hybrid DFT (HSE06) gives interstitial hydrogen in an a-HfO<sub>2</sub> stack contacted on both sides by TiN(001) electrodes, with an O excess of 5.2 nm⁻² (9.9 Å from the electrode's outer plane at interface 1, in the amorphous HfO2, 8.6×10¹³ per cm²) (remark: one site in one model; includes a wider rearrangement of the stack; only one void was searched; not checked against measurements) a ΔE<sub>f</sub> at the gate-electrode Fermi level, H<sub>2</sub> molecules as reference of -0.58 eV.

hybrid DFT (HSE06) predicts that Cl_i in an Mo(110)/a-Al<sub>2</sub>O<sub>3</sub>/Mo(110) stack (2.6 Å from the electrode's outer plane at interface 1, 8.9×10¹³ per cm²) (remark: one site in one model; not checked against measurements) has a ΔE<sub>f</sub> at the gate-electrode Fermi level, Cl<sub>2</sub> molecules as reference of -1.53 eV.

hybrid DFT (HSE06) gives Si-for-Hf substitution in a monoclinic HfO<sub>2</sub>(010) stack with W(110) electrodes on both sides (2.8 Å from the electrode's outer plane at interface 1, at a site bonded to 5 O, 9.4×10¹³ per cm²) (remark: one site in one model; includes another atom's leaving its site; a hybrid's energy for a metal is a doubtful reference; not checked against measurements) a formation energy at the electrode Fermi level, referenced to Si and hcp Hf of 2.56 eV.

hybrid DFT (HSE06) gives Al on Hf's site in a stack of amorphous HfO2 between Ru(0001) electrodes (2.6 Å from the electrode's outer plane at interface 1, at a site bonded to 5 O + 3 Ru, 10.5×10¹³ per cm²) (remark: one site in one model; includes another atom's leaving its site; includes a wider rearrangement of the stack; run without spin; a hybrid's energy for a metal is a doubtful reference; not checked against measurements) a formation energy at the Fermi level of the electrode, with fcc Al and hcp Hf as reservoirs of 1.33 eV.

DFT-PBEsol gives La-for-Hf substitution in a monoclinic HfO<sub>2</sub>(010) stack with Pt(111) electrodes on both sides (2.3 Å from the electrode's outer plane at interface 1, at a site bonded to 7 O, 9.4×10¹³ per cm²) (remark: one site in one model; includes another atom's leaving its site; not checked against measurements) a defect formation energy at the Fermi energy of the electrode relative to double-hcp lanthanum and hcp hafnium of -0.20 eV.

hybrid DFT (HSE06) predicts that F_O in an amorphous-HfO<sub>2</sub> stack with Ti<sub>3</sub>AlC(001) electrodes on both sides (1.8 Å from the electrode's outer plane at interface 1, at a site bonded to 1 Al + 2 Hf, 7.2×10¹³ per cm²) (remark: one site in one model; includes a wider rearrangement of the stack; run without spin; not checked against measurements) has an E<sub>form</sub> (E<sub>F</sub> = electrode Fermi level, μ referenced to molecular F<sub>2</sub> and O<sub>2</sub>) of 0.68 eV.

DFT (r2SCAN) gives a Ta vacancy in a stack of monoclinic HfO2(001) between TaC(001) electrodes (in the electrode's outer plane at interface 1, at a site bonded to 5 C + 1 O, 7.5×10¹³ per cm²) (remark: one site in one model; not checked against measurements) a formation energy at the electrode's Fermi level (against bcc Ta) of 3.81 eV.

DFT (r2SCAN) gives F_O in the Ru(0001)/a-SiO<sub>2</sub>/Ru(0001) stack with 1.1 excess O per nm² (4.6 Å from the electrode's outer plane at interface 1, in the amorphous SiO2, at a site bonded to 2 Si, 10.5×10¹³ per cm²) (remark: one site in one model; includes a wider rearrangement of the stack; not checked against measurements) an E<sub>form</sub> (E<sub>F</sub> = electrode Fermi level, μ referenced to molecular F<sub>2</sub> and O<sub>2</sub>) of 1.96 eV.

LAK gives oxygen vacancy defect in an amorphous Al<sub>2</sub>O<sub>3</sub> capacitor with top and bottom W(110) electrodes (8.4 Å from the electrode's outer plane at interface 2, in the amorphous Al2O3, at a site bonded to 3 Al, 8.8×10¹³ per cm²) (remark: one site in one model; includes a wider rearrangement of the stack; a lone defect's would differ; not checked against measurements) a ΔE<sub>f</sub> at the gate-electrode Fermi level, O<sub>2</sub> molecules as reference of 6.72 eV, an energy cost of moving oxygen from this site to an interstitial site deep in the electrode (negative when favourable) of 7.46 eV and a ΔE<sub>seg</sub> of O from this site to the nearer interface (negative = favourable) of 2.53 eV.

DFT-PBEsol predicts that an N vacancy in a TaN(001)–a-SiO<sub>2</sub>–TaN(001) sandwich containing 4.0 surplus O atoms per nm² (4.4 Å inside the electrode from interface 1, at a site bonded to 6 Ta, 8.0×10¹³ per cm²) (remark: one site in one model; not checked against measurements) has a ΔE<sub>f</sub> at the gate-electrode Fermi level, N<sub>2</sub> molecules as reference of 0.92 eV.

hybrid DFT (HSE06) predicts that Al on Ta's site in a stack of monoclinic HfO2(001) between TaN(001) electrodes (in the electrode's outer plane at interface 1, at a site bonded to 4 N + 1 O, 7.5×10¹³ per cm²) (remark: one site in one model; includes a wider rearrangement of the stack; a hybrid's energy for a metal is a doubtful reference; not checked against measurements) has a formation energy at the electrode's Fermi level (against fcc Al and bcc Ta) of -0.03 eV.

LAK predicts that interstitial hydrogen in an a-Ta<sub>2</sub>O<sub>5</sub> stack contacted on both sides by TiN(001) electrodes, with an O excess of 5.2 nm⁻² (10.4 Å from the electrode's outer plane at interface 2, in the amorphous Ta2O5, 8.6×10¹³ per cm²) (remark: one site in one model; includes a wider rearrangement of the stack; only one void was searched; not checked against measurements) has a ΔE<sub>f</sub> at the gate-electrode Fermi level, H<sub>2</sub> molecules as reference of 0.01 eV.

DFT (r2SCAN) predicts that Cl on O's site in a stack of orthorhombic Hf0.5Zr0.5O2 between TiN(111) electrodes with 5.6 more O per nm² (1.5 Å from the electrode's outer plane at interface 1, at a site bonded to 2 Hf + 3 Ti, 6.3×10¹³ per cm²) (remark: one site in one model; not checked against measurements) has an E<sub>form</sub> (E<sub>F</sub> = electrode Fermi level, μ referenced to molecular Cl<sub>2</sub> and O<sub>2</sub>) of 5.41 eV.

DFT (r2SCAN) predicts that Nb incorporated in place of Hf in a stack of (010)-oriented monoclinic HfO<sub>2</sub> between (110)-oriented molybdenum electrodes with 5.6 additional O per nm² (3.2 Å from the electrode's outer plane at interface 1, in the monoclinic HfO2, at a site bonded to 7 O, 9.4×10¹³ per cm²) (remark: one site in one model; not checked against measurements) has a formation energy at the electrode's Fermi level (against bcc Nb and hcp Hf) of 2.88 eV.

DFT-PBEsol predicts that interstitial O in a stack of monoclinic ZrO<sub>2</sub>(010) between TiN(001) electrodes with 5.5 extra O per nm² (1.8 Å from the electrode's outer plane at interface 2, 9.2×10¹³ per cm²) (remark: one site in one model; the defect moves or rebonds away from this site; includes a wider rearrangement of the stack; not checked against measurements) has a ΔE<sub>f</sub> at the gate-electrode Fermi level, O<sub>2</sub> molecules as reference of -1.53 eV.

LAK gives interstitial O in a stack of amorphous HfO2 and amorphous SiO2 between TiN(001) electrodes with 1.7 more O per nm² (10.5 Å from the electrode's outer plane at interface 1 (with the amorphous HfO2) and 1.7 Å from the boundary between the oxides, in the amorphous HfO2, 8.6×10¹³ per cm²) (remark: one site in one model; the defect moves or rebonds away from this site; includes a wider rearrangement of the stack; only one void was searched; not checked against measurements) a ΔE<sub>f</sub> at the gate-electrode Fermi level, O<sub>2</sub> molecules as reference of -5.77 eV.

LAK gives Al on Si's site in a stack of amorphous SiO2 between TiN(001) electrodes with 1.7 more O per nm² (2.1 Å from the electrode's outer plane at interface 1, at a site bonded to 1 N + 3 O, 8.6×10¹³ per cm²) (remark: one site in one model; not checked against measurements) a formation energy at the electrode's Fermi level (against fcc Al and Si) of -1.66 eV.